Calculated properties

Ti2ScKO6 (Imm2)
functional: DFT-PBEsol
lowest optical phonon frequency at Γ (imaginary shown as negative): -151.8 cm⁻¹
one-third of the trace of the high-frequency dielectric tensor: 6.554
long-wavelength refractive index n_∞ averaged over polarisation directions: 2.560